Simulation summary

In2O3 (Ia-3) with Ga on 3.12% of the In sites (9.5×10²⁰ cm⁻³), periodic array of neutral dopants, site beside 6 O, at the undoped r2SCAN lattice, site symmetry -3, no spin-orbit coupling by LAK on r²SCAN geometries (remark: not checked against measurements) => calculated band gap of the undoped host 1.913 eV
0.463 at.% Ga-substituted Si (Fd-3m, impurity density 2.3×10²⁰ cm⁻³), neutral dopants on a regular lattice, r2SCAN cell of the dopant-free crystal, SOC off by r2SCAN meta-GGA (remark: not checked against measurements) => calculated band gap of the undoped host 0.779 eV